Simulation summary

When O at the Σ9 (114)[1-10] symmetric tilt grain boundary in fcc Rh (interstitial solute, 0.82×10¹⁴ atoms/cm²) is calculated with r2SCAN, the smallest distance between an oxygen atom and any rhodium atom is 1.94 angstrom, the Bader partial charge on the O solute is -0.86 e and the additional expansion perpendicular to the boundary plane vs. the clean boundary is 0.07 angstrom.